Compound & Space group & Case & Theory & Remark & Result \\
\hline
tetragonal V$_{5}$Cr$_{3}$ & P4/mmm, tetragonal & +1% axial strain in the [110] direction & PET-OMat-S (machine-learned potential) & - & V/N 12.7 Å3/atom \\
rhombohedral Na$_{3}$VTe$_{4}$ & R3m, rhombohedral & - & r²SCAN & - & K$_{0}$ 19 GPa \\
monoclinic NiN$_{4}$H$_{6}$O$_{4}$ & C2/m, monoclinic & under an applied pressure of 2 GPa & vdW-DF-cx & doubtful & electron effective mass 1.67 m_e \\
trigonal Cd$_{3}$MgSSe$_{3}$ & P3m1, trigonal & - & GGA-PBEsol & - & ρ$_{calc}$ 4.883 g/cm3; mean distance to the closest neighbouring atom 2.577 Å; a 4.237 Å; unit-cell parameter c 13.79 Å; Mg-site bond length averaged over the 4 nearest neighbours 2.535 Å \\